DFT results

monoclinic HfO2 (P21/c), Be on Hf's site, charge -2, Be relaxed off the site, like an interstitial beside a vacancy, no free-carrier scattering, 1e20 defects/cm³ by r2SCAN + T-matrix and Boltzmann transport (remark: this method missed its lab check on dopants that give free carriers; the defect's scattering is probably a little low; the host's anharmonic force constants fit less well than usual) => average phonon-defect scattering rate at 1.5 THz 12 ns⁻¹, average phonon-defect scattering rate at 2 THz 39 ns⁻¹, average phonon-defect scattering rate at 3 THz 74 ns⁻¹, average phonon-defect scattering rate at 4 THz 83 ns⁻¹, average phonon-defect scattering rate at 6 THz 99 ns⁻¹, average phonon-defect scattering rate at 8 THz 93 ns⁻¹
Ge-I, As_{i} center, charge -1, no free-carrier scattering, 1e20 defects/cm³ by HSE06 (partly with r2SCAN force constants) + T-matrix and Boltzmann transport (remark: the same calculation in r2SCAN missed its lab check on dopants that give free carriers; from a small supercell, whose images affect the defect strongly) => average phonon-defect scattering rate at 0.5 THz 0.10 ns⁻¹, average phonon-defect scattering rate at 1 THz 3.0 ns⁻¹, average phonon-defect scattering rate at 1.5 THz 56 ns⁻¹, average phonon-defect scattering rate at 2 THz 120 ns⁻¹, average phonon-defect scattering rate at 3 THz 90 ns⁻¹, average phonon-defect scattering rate at 4 THz 44 ns⁻¹
cubic BAs, Si_{i} center, charge +2, no free-carrier scattering, 1e20 defects/cm³ by PBEsol (partly with r2SCAN force constants) + T-matrix and Boltzmann transport (remark: the same calculation in r2SCAN missed its lab check on dopants that give free carriers; from a small supercell, whose images affect the defect strongly) => average phonon-defect scattering rate at 1.5 THz 0.29 ns⁻¹, average phonon-defect scattering rate at 2 THz 1.1 ns⁻¹, average phonon-defect scattering rate at 3 THz 10 ns⁻¹, average phonon-defect scattering rate at 4 THz 95 ns⁻¹, average phonon-defect scattering rate at 6 THz 130 ns⁻¹, average phonon-defect scattering rate at 8 THz 69 ns⁻¹
rutile SnO2 (P42/mnm, tetragonal), Pt_{Sn} center, neutral, 1e20 defects/cm³ by PBEsol (partly with r2SCAN force constants) + T-matrix and Boltzmann transport (remark: the same calculation in r2SCAN missed its lab check) => average phonon-defect scattering rate at 1.5 THz 0.65 ns⁻¹, average phonon-defect scattering rate at 2 THz 2.1 ns⁻¹, average phonon-defect scattering rate at 3 THz 16 ns⁻¹, average phonon-defect scattering rate at 4 THz 40 ns⁻¹, average phonon-defect scattering rate at 6 THz 43 ns⁻¹, average phonon-defect scattering rate at 8 THz 44 ns⁻¹
rock-salt MgO, vanadium-on-magnesium substitution, neutral, 3 unpaired electrons, 1e20 defects/cm³ by PBEsol (partly with r2SCAN force constants) + T-matrix and Boltzmann transport (remark: the same calculation in r2SCAN missed its lab check; leaves out scattering by the defect's spin or reorientation) => average phonon-defect scattering rate at 2 THz 0.20 ns⁻¹, average phonon-defect scattering rate at 3 THz 0.96 ns⁻¹, average phonon-defect scattering rate at 4 THz 2.9 ns⁻¹, average phonon-defect scattering rate at 6 THz 17 ns⁻¹, average phonon-defect scattering rate at 8 THz 41 ns⁻¹, average phonon-defect scattering rate at 12 THz 43 ns⁻¹
zinc-blende InAs (F-43m), Li on In's site, charge -2, no free-carrier scattering, 1e20 defects/cm³ by r2SCAN + T-matrix and Boltzmann transport (remark: this method missed its lab check on dopants that give free carriers; the defect's scattering is probably a little low; the change in the bonds probably reaches beyond the atoms calculated; the host's gap nearly or wholly closes in this functional) => average phonon-defect scattering rate at 0.5 THz 0.22 ns⁻¹, average phonon-defect scattering rate at 1 THz 7.0 ns⁻¹, average phonon-defect scattering rate at 1.5 THz 44 ns⁻¹, average phonon-defect scattering rate at 2 THz 73 ns⁻¹
zinc-blende AlP (F-43m), Si on P's site, charge -1, no free-carrier scattering, 1e20 defects/cm³ by r2SCAN + T-matrix and Boltzmann transport (remark: this method missed its lab check on dopants that give free carriers; the defect's scattering is probably a little low; the change in the bonds probably reaches beyond the atoms calculated) => average phonon-defect scattering rate at 1 THz 0.014 ns⁻¹, average phonon-defect scattering rate at 1.5 THz 0.074 ns⁻¹, average phonon-defect scattering rate at 2 THz 0.26 ns⁻¹, average phonon-defect scattering rate at 3 THz 2.2 ns⁻¹, average phonon-defect scattering rate at 4 THz 20 ns⁻¹, average phonon-defect scattering rate at 6 THz 27 ns⁻¹
monoclinic ZrO2 (P21/c, monoclinic), Zn_{Zr} center, charge -2, no free-carrier scattering, 1e20 defects/cm³ by HSE06 (partly with r2SCAN force constants) + T-matrix and Boltzmann transport (remark: the same calculation in r2SCAN missed its lab check on dopants that give free carriers; the defect's scattering is probably a little low; the host's anharmonic force constants fit less well than usual) => average phonon-defect scattering rate at 1.5 THz 5.6 ns⁻¹, average phonon-defect scattering rate at 2 THz 23 ns⁻¹, average phonon-defect scattering rate at 3 THz 150 ns⁻¹, average phonon-defect scattering rate at 4 THz 130 ns⁻¹, average phonon-defect scattering rate at 6 THz 120 ns⁻¹, average phonon-defect scattering rate at 8 THz 130 ns⁻¹